Simulation summary

Compound	Symmetry	Case	Theory	Remark	Result
Cu2InO4	I41/a	-	MACE-MPA-0 (machine-learned potential)	-	elastic stiffness constant C44 45.72 GPa; Poisson's ratio (Hill) 0.332; polycrystalline longitudinal sound velocity 5.521 km/s; vt (polycrystal) 2.771 km/s; Debye characteristic temperature from elastic data 418.6 K
Pt7Si	Fm-3m	-	OFR2	-	volume 15 Å³/atom
LiLa2NbO6	P21/c	-2.4% biaxial strain in the (001) plane	DFT-PBEsol	-	volume 12 Å³/atom
monoclinic Ag2CO3	-	+1.5% [100] uniaxial strain, lateral dimensions fixed	LAK	-	CBM effective mass 0.66 m₀
Cd2S5TeZn4	P3	biaxially strained by -3% in the (0001) plane	DFT-PBEsol	-	volume 21 Å³/atom
Mn2NiO6Ti	R3	-	OFR2	doubtful: it includes the strain energy of another functional's geometry	formation enthalpy -2.1 eV/atom
ordered HgIn0.5Al0.5Cl2	Cm	-	DFT (r2SCAN)	-	B0 9 GPa
InAlSb2	R3m	-2% biaxial strain in the (0001) plane	PET-OMAD-S (machine-learned potential)	-	lowest optical-branch frequency at the BZ center (negative for an imaginary mode) 37.56 cm-1
Ag3Cu3La2Sr	P-62m	-	DFT (LDA)	-	density of states within about 0.2 eV of the Fermi energy 0.668 states/eV per atom
MnSb2Ti	P-3m1	constrained to the MnHfSb2 lattice	DFT-PBEsol	-	elastic stiffness constant C12 37.12 GPa; elastic stiffness constant C13 46.26 GPa; elastic stiffness constant C33 93.25 GPa; elastic stiffness constant C44 74.06 GPa; maximum site-projected spin moment 3.430 Bohr magnetons; Poisson's ratio (Hill) 0.224
ordered PbMgS0.5Se1.5	P4mm	at 1.5 GPa	hybrid DFT (HSE06)	-	change in cell volume -2.826 %
O8Pb3Sb2	C2/m	biaxially strained by -3% in the (001) plane	rev-vdW-DF2	-	hole effective mass (harmonic mean over directions) 1.553 m₀; strain energy Es 5.244 meV per atom; ⟨σ∥⟩ (tension positive) -1.261 GPa